Computed values

Calculations on Cl6Fr2InSc (110) (space group Fm-3m) (7.7 Å thick film) with HSEsol yield a conduction band minimum below the vacuum level of 2.3 eV. Calculations on a sheet of CaThI6 (space group C2/m) (1 layer) with DFT-r2SCAN yield a conduction band minimum below the vacuum level of 3.4 eV. Calculations on a free-standing 2D crystal of Ga3In3STe5 with sX-LDA (remark: doubtful) yield a conduction band minimum below the vacuum level of 4.2 eV. Calculations on GeO6PbTe (11-20) (space group P312) (5.1 Å thick film) with DFT (LDA) yield a conduction band minimum below the vacuum level of 3.9 eV. Calculations on N2OZr2 (101) (space group I4/mmm) (7.5 Å thick film) with r2SCAN+D3(BJ)-ATM+SOC yield a conduction band minimum below the vacuum level of 2.4 eV. Calculations on Ag2SnTe3 (110) (space group Cmc2_1) (20.2 Å thick film) with DFT (LDA) yield a conduction band minimum below the vacuum level of 4.8 eV. With HISS, we obtain for HNSr (001) (space group Cmcm) (16.3 Å thick film) a conduction band minimum below the vacuum level of 0.9 eV. Calculations on Ba2Ir3O8 (110) (space group C2/m) (11.1 Å thick film) with DFT-r2SCAN yield a conduction band minimum below the vacuum level of 3.5 eV. Calculations on a free-standing 2D crystal of ordered AgBr0.5I0.5 (space group P6_3mc) (3-layer slab) with rev-vdW-DF2 (remark: doubtful) yield a conduction band minimum below the vacuum level of 5.4 eV. With GAM, we obtain for I substituting for Br in a sheet of C3NH5Br (1 in 4) (remark: doubtful) a conduction band minimum below the vacuum level of 3.1 eV. With MGGAC, we obtain for Cd3S2Te (010) (space group Imm2) (19.3 Å thick film) a conduction band minimum below the vacuum level of 4.0 eV. With BLYP, we obtain for AsCa2CdSb (100) (space group Cmc2_1) (8.8 Å thick film) a conduction band minimum below the vacuum level of 2.9 eV. With HSE06+D3(BJ), we obtain for a free-standing 2D crystal of AtPoRh (space group C2/m) (2-layer slab) a conduction band minimum below the vacuum level of 3.9 eV. With r2SCAN+rVV10, we obtain for a free-standing 2D crystal of BiIn2SbTe6 (remark: doubtful) a conduction band minimum below the vacuum level of 4.7 eV. With LAK, we obtain for the (110) surface of Rb2CuCl2Br2 (space group Cmce) (9.8 Å film) a conduction band minimum below the vacuum level of 5.3 eV. With mTASK, we obtain for CdSn4Te5 (100) (space group I4) (9.8 Å thick film) a conduction band minimum below the vacuum level of 3.4 eV.